DFT results

Crystal	Space group	Theory	Result	expt.
CaHBO3	P21	r²SCAN+rVV10	density ρ 2.62 g/cm³; energy above the lowest-energy combination of other phases 9 meV atom⁻¹; cohesive energy (E_coh) 5.84 eV atom⁻¹	-
Ge2 Mg1 Se3	P-3m1	r²SCAN	density ρ 5.13 g/cm³; energy above the lowest-energy combination of other phases 116 meV atom⁻¹; cohesive energy (E_coh) 3.38 eV atom⁻¹	-
Na1 O3 Os1	Fd-3m	r²SCAN	density ρ 6.63 g/cm³; cohesive energy (E_coh) 4.92 eV atom⁻¹	-
FeAs2	Pnnm	r²SCAN+rVV10	density ρ 7.66 g/cm³; energy above the lowest-energy combination of other phases -59 meV atom⁻¹; cohesive energy (E_coh) 3.85 eV atom⁻¹	density = 7.4 g/cm³ (loellingite)
Co2 S3	R-3c	r²SCAN+rVV10	density ρ 5.14 g/cm³; energy above the lowest-energy combination of other phases 15 meV atom⁻¹; cohesive energy (E_coh) 4.37 eV atom⁻¹	Co2 S3 (Fd-3m): density = 4.897 g/cm³
As1 Li1 O3 Zn1	P-1	r²SCAN	density ρ 4.09 g/cm³; energy above the lowest-energy combination of other phases 29 meV atom⁻¹; cohesive energy (E_coh) 4.11 eV atom⁻¹	-
Cu1 Mn1 O4 V1	Imma	r²SCAN	density ρ 4.98 g/cm³; energy above the lowest-energy combination of other phases 54 meV atom⁻¹; cohesive energy (E_coh) 5.27 eV atom⁻¹	-
As2 Cd1 Zr1	P-4m2	r²SCAN	density ρ 5.17 g/cm³; cohesive energy (E_coh) 3.60 eV atom⁻¹	-
Ag8O7	I-4m2	r²SCAN	density ρ 7.19 g/cm³; energy above the lowest-energy combination of other phases 66 meV atom⁻¹; cohesive energy (E_coh) 2.94 eV atom⁻¹; total DOS at the Fermi energy 0.37 per eV per atom	-
As4 Cd1 Mg5	P3m1	r²SCAN+rVV10	density ρ 4.17 g/cm³; cohesive energy (E_coh) 2.92 eV atom⁻¹	-
Na2LiBO3	P21/m	r²SCAN	density ρ 1.95 g/cm³; energy above the lowest-energy combination of other phases 47 meV atom⁻¹; cohesive energy (E_coh) 4.83 eV atom⁻¹	-
As1 Mg1 Na1	P4/nmm	r²SCAN+rVV10	density ρ 2.99 g/cm³; energy above the lowest-energy combination of other phases -96 meV atom⁻¹; cohesive energy (E_coh) 2.79 eV atom⁻¹	-